First-principles data

- CaCuP (P63/mmc, hexagonal), Li_Ca defect: r2SCAN with HSE06 band edges transition level above valence band (0/-1) 0.01 eV, transition level below conduction band (0/-1) 0.40 eV
- Y3InN (Pm-3m), (110) surface, ending in half a plane of Y over YInN: r2SCAN meta-GGA outer atoms move out from slab middle (Y) -0.26 Å